First-principles data

Crystal & Method & Remark & Migration barrier of the pair of substitutional Si and a vacancy on Al sites (along [1-10]) [eV] & Migration barrier of the pair of substitutional Si and a vacancy on Al sites (along [11-6]) [eV] & Migration barrier of the Si interstitial or interstitialcy (along [1-10]) [eV] & Migration barrier of the Si interstitial or interstitialcy (along [11-6]) [eV] \\
\hline
Si diffusion along the Σ19 (331)[1-10] symmetric tilt grain boundary in fcc Al & DFT (PBEsol) & the same calculation in r2SCAN missed its lab check & 0.56 & 0.94 & 0.24 & 0.92 \\